Computed values

SiGe(100) surface [Ama2, no. 40], 5.9 Å thick hydrogen-passivated film; r2SCAN; z_max − z_min of the non-H nuclei in the slab 3.955 angstrom; smallest separation between two non-hydrogen atoms 2.346 angstrom
elemental silicon (Si), (110) face, 13.6 Å thick hydrogen-passivated film; PBE; z_max − z_min of the non-H nuclei in the slab 11.57 angstrom; smallest separation between two non-hydrogen atoms 2.356 angstrom